Calculated properties

Compound & Symmetry & Case & Method & Result & lab value \\
\hline
Ni$_3$Ta$_2$S$_8$ & Fmmm, orthorhombic & - & DFT-PBE & ρ$_{calc}$ 4.56 g/cm^3; decomposition energy (negative if stable) 45 meV atom⁻¹; cohesive energy per atom 4.94 eV per atom & - \\
V(OH)$_2$ & P$\bar{3}$m1, trigonal & - & DFT-r2SCAN & ρ$_{calc}$ 3.42 g/cm^3; decomposition energy (negative if stable) 134 meV atom⁻¹; cohesive energy per atom 4.53 eV per atom & - \\
Li3Ni4O8 & C2 & - & r2SCAN+U & ρ$_{calc}$ 4.74 g/cm^3; decomposition energy (negative if stable) 43 meV atom⁻¹ & - \\
Pb$_2$(BO$_3$)I & P321, trigonal & - & DFT-r2SCAN & ρ$_{calc}$ 6.24 g/cm^3; decomposition energy (negative if stable) -33 meV atom⁻¹; cohesive energy per atom 4.80 eV per atom & - \\
RbCr$_2$SbTe$_2$ & P6$_3$/mmc, hexagonal & - & r2SCAN+rVV10 & ρ$_{calc}$ 5.71 g/cm^3; cohesive energy per atom 3.25 eV per atom; DOS at the Fermi level 0.156 per eV per atom & - \\
Tm$_2$RhSn$_2$ & C2/m, monoclinic & - & DFT-PBE & ρ$_{calc}$ 9.55 g/cm^3; DOS at the Fermi level 0.51 per eV per atom & - \\
CsLi3Te2 & P-3m1 & - & DFT-r2SCAN & ρ$_{calc}$ 3.91 g/cm^3; decomposition energy (negative if stable) 25 meV atom⁻¹; cohesive energy per atom 2.86 eV per atom & - \\
Tl$_3$FeF$_6$ & P2$_1$/c, monoclinic & - & r2SCAN+rVV10 & ρ$_{calc}$ 7.31 g/cm^3; decomposition energy (negative if stable) -11 meV atom⁻¹; cohesive energy per atom 3.97 eV per atom & - \\
Zr$_2$CS & R$\bar{3}$m, rhombohedral & - & DFT-r2SCAN & ρ$_{calc}$ 6.07 g/cm^3; decomposition energy (negative if stable) 40 meV atom⁻¹; cohesive energy per atom 7.00 eV per atom; DOS at the Fermi level 0.19 per eV per atom & Zr2CS (P63/mmc): density = 6.2 g/cm³ (theoretical density from lattice parameters) \\
SrTa$_2$O$_6$ & Pbcn, orthorhombic & - & r2SCAN+rVV10 & ρ$_{calc}$ 7.60 g/cm^3; decomposition energy (negative if stable) 44 meV atom⁻¹; cohesive energy per atom 7.27 eV per atom & - \\
Fr2NbOF5 & I4mm & - & r2SCAN+rVV10 & ρ$_{calc}$ 5.48 g/cm^3; decomposition energy (negative if stable) -32 meV atom⁻¹ & - \\
La$_{10}$Tl$_3$I$_4$ & P31m, trigonal & - & DFT-r2SCAN & ρ$_{calc}$ 7.44 g/cm^3; decomposition energy (negative if stable) 52 meV atom⁻¹; cohesive energy per atom 3.75 eV per atom; DOS at the Fermi level 0.96 per eV per atom & - \\
PtCOCl2 & P42/m & - & r2SCAN+D4 & ρ$_{calc}$ 4.51 g/cm^3; decomposition energy (negative if stable) 81 meV atom⁻¹ & - \\
MgTa$_2$Ni$_9$ & R$\bar{3}$m, rhombohedral & - & DFT-r2SCAN & ρ$_{calc}$ 10.68 g/cm^3; cohesive energy per atom 5.22 eV per atom; DOS at the Fermi level 0.255 per eV per atom & - \\
KAgCd$_3$S$_4$ & Cm, monoclinic & - & DFT-r2SCAN & ρ$_{calc}$ 4.42 g/cm^3; decomposition energy (negative if stable) 44 meV atom⁻¹; cohesive energy per atom 2.86 eV per atom & - \\
KAgCrO4 & Cmcm & no spin & r2SCAN+U & ρ$_{calc}$ 4.07 g/cm^3 & - \\
Na$_2$HgO$_2$ & Fddd, orthorhombic & - & DFT-r2SCAN & ρ$_{calc}$ 5.80 g/cm^3; decomposition energy (negative if stable) 59 meV atom⁻¹; cohesive energy per atom 2.81 eV per atom & - \\
VMnSi$_4$ & P4/mmm, tetragonal & - & DFT-r2SCAN & ρ$_{calc}$ 5.03 g/cm^3; cohesive energy per atom 4.74 eV per atom; DOS at the Fermi level 0.37 per eV per atom & - \\
La$_3$HfBi$_5$ & P6$_3$/mcm, hexagonal & - & r2SCAN+rVV10 & ρ$_{calc}$ 10.04 g/cm^3; decomposition energy (negative if stable) -50 meV atom⁻¹; cohesive energy per atom 4.56 eV per atom; DOS at the Fermi level 0.34 per eV per atom & - \\
RbSnCl$_3$ & Pnma, orthorhombic & - & r2SCAN+rVV10 & ρ$_{calc}$ 3.29 g/cm^3; decomposition energy (negative if stable) 33 meV atom⁻¹; cohesive energy per atom 3.30 eV per atom & - \\
Na$_2$Ca$_3$Sb$_4$ & P2$_1$/c, monoclinic & - & DFT-PBEsol & ρ$_{calc}$ 4.23 g/cm^3 & - \\
WNiP & P$\bar{6}$2m, hexagonal & - & DFT-r2SCAN & ρ$_{calc}$ 12.45 g/cm^3; cohesive energy per atom 5.69 eV per atom; DOS at the Fermi level 0.80 per eV per atom & - \\
Mn$_2$SbBr & P$\bar{3}$m1, trigonal & - & r2SCAN+U+rVV10 & ρ$_{calc}$ 5.06 g/cm^3 & - \\
NaSn$_2$As$_2$ & R$\bar{3}$m, rhombohedral & - & DFT-r2SCAN & ρ$_{calc}$ 5.25 g/cm^3; decomposition energy (negative if stable) -12 meV atom⁻¹; cohesive energy per atom 2.98 eV per atom; DOS at the Fermi level 0.30 per eV per atom & - \\